r²SCAN gives the (10-10) surface of HfCuGa (P63/mmc, no. 194) (CuGa termination above 2 Hf) a direction-averaged surface stress (tensile positive) of 3.4 N/m.
r²SCAN+rVV10 gives the (010) surface of AgVP2S6 (P2/c) (ending in Ag over 2 S) a direction-averaged surface stress (tensile positive) of 0.1 N/m.
r²SCAN predicts that the (100) surface of SrRhGe3 (I4mm, no. 107) (SrRhGe3 termination above SrRhGe3) has a direction-averaged surface stress (tensile positive) of 1.3 N/m.
r²SCAN gives the (110) surface of GdPt4In (F-43m, no. 216) (half a plane of Pt termination above GdPt2In) a direction-averaged surface stress (tensile positive) of 2.2 N/m.
r²SCAN predicts that the (100) surface of BaLaRh4 (F-43m, no. 216) (half a plane of La termination above 2 Rh) has a direction-averaged surface stress (tensile positive) of 0.7 N/m.
r²SCAN+U predicts that the (001) surface of BaGdFe2O5 (Pmma, no. 51) (half a plane of Ba2O2 termination above Fe) has a direction-averaged surface stress (tensile positive) of 1.8 N/m.
r²SCAN predicts that the (110) surface of Ti6Ge5 (Ibam, no. 72) (Ge termination above Ge and Ge) has a direction-averaged surface stress (tensile positive) of 2.7 N/m.
r²SCAN predicts that the (0001) surface of Co3Ga4 (R-3m, no. 166) (Ga termination above Co) has a direction-averaged surface stress (tensile positive) of 1.3 N/m.
r²SCAN predicts that the (110) surface of UPd2Ga (Pnma, no. 62) (PdGa termination above U) has a direction-averaged surface stress (tensile positive) of 0.9 N/m.
r²SCAN predicts that the (001) surface of LaPtGa2Al4 (P4/mmm, no. 123) (half a plane of La termination above Ga) has a direction-averaged surface stress (tensile positive) of 1.7 N/m.
r²SCAN predicts that the (100) surface of Zr3Ge (P42/n, no. 86) (Zr termination above Ge and Zr) has a direction-averaged surface stress (tensile positive) of 1.3 N/m.
r²SCAN gives the (101) surface of Cr5B3 (I4/mcm, no. 140) (half a plane of B termination above Cr, B and Cr) a direction-averaged surface stress (tensile positive) of 2.7 N/m.
r²SCAN predicts that the (111) surface of L12 ZrRh3 (Pm-3m, no. 221) (ZrRh3 termination above ZrRh3) has a direction-averaged surface stress (tensile positive) of 1.7 N/m.
r²SCAN gives the (001) surface of ErCo2Si2 (I4/mmm, no. 139) (half a plane of Er termination above Si) a direction-averaged surface stress (tensile positive) of 0.9 N/m.
r²SCAN+rVV10 gives the (100) surface of GeVTe6 (C2/m) (ending in 2 Te over 2 Te and Te) a direction-averaged surface stress (tensile positive) of 0.0 N/m.
r²SCAN predicts that the (11-20) surface of B82-Zr2Al (P63/mmc) (ending in Zr2Al over Zr2Al) has a direction-averaged surface stress (tensile positive) of 1.5 N/m.
r²SCAN predicts that the (10-1) surface of rubidium fluorosulfite (RbSO2F) (P21/m, no. 11) (S termination above 2 O) has a direction-averaged surface stress (tensile positive) of 0.1 N/m.
r²SCAN predicts that the (001) surface of C49 hafnium disilicide (Cmcm, no. 63) (HfSi2 termination above HfSi2) has a direction-averaged surface stress (tensile positive) of 2.0 N/m.
r²SCAN gives the (10-10) surface of phi-Mn3Al10 (2 Al termination above 2 Al and Mn) a direction-averaged surface stress (tensile positive) of 1.0 N/m.
r²SCAN predicts that the (100) surface of La2Rh3Al9 (Cmcm, no. 63) (LaRhAl2 termination above Al) has a direction-averaged surface stress (tensile positive) of 2.0 N/m.
r²SCAN predicts that the (10-11) surface of Ti5Al2C3 (R-3m) (ending in half a plane of Ti over Al, Ti and Ti) has a direction-averaged surface stress (tensile positive) of 2.0 N/m.
r²SCAN gives the (001) surface of Sr2Pt2Cd (Immm) (ending in Sr over Pt2Cd) a direction-averaged surface stress (tensile positive) of 1.7 N/m.
r²SCAN+rVV10 predicts that the (01-12) surface of Ga7Te10 (R32) (ending in Ga over Ga and Te) has a direction-averaged surface stress (tensile positive) of 0.2 N/m.
r²SCAN gives the (10-10) surface of Mg2Ga (P-62c, no. 190) (Mg termination above Mg and 2 Ga) a direction-averaged surface stress (tensile positive) of 1.4 N/m.
r²SCAN predicts that the (31-1) surface of Sr2ZnRuO6 (C2/m, no. 12) (O termination above O) has a direction-averaged surface stress (tensile positive) of 0.4 N/m.
r²SCAN+rVV10 predicts that the (001) surface of AgMo6Te6 (C2/m, no. 12) (half a plane of Ag termination above Te) has a direction-averaged surface stress (tensile positive) of -0.1 N/m.
r²SCAN gives the (100) surface of YB2C2 (P4/mbm, no. 127) (half a plane of Y termination above B) a direction-averaged surface stress (tensile positive) of 0.1 N/m.
r²SCAN predicts that the (101) surface of Ca5Zn3 (I4/mcm, no. 140) (half a plane of Ca termination above Ca and Zn) has a direction-averaged surface stress (tensile positive) of 0.6 N/m.
r²SCAN gives the (011) surface of Mn3B4 (Immm, no. 71) (half a plane of Mn termination above Mn and B) a direction-averaged surface stress (tensile positive) of 0.1 N/m.
r²SCAN gives the (221) surface of Ti8C2N3 (C2/m) (ending in Ti8C2N3 over Ti8C2N3) a direction-averaged surface stress (tensile positive) of 2.6 N/m.
r²SCAN gives the (101) surface of ErNi2B2 (C2/c) (ending in NiB over Er) a direction-averaged surface stress (tensile positive) of 1.7 N/m.
r²SCAN predicts that the (111) surface of V7Ge (Pm-3, no. 200) (half a plane of V termination above 3 V) has a direction-averaged surface stress (tensile positive) of 1.6 N/m.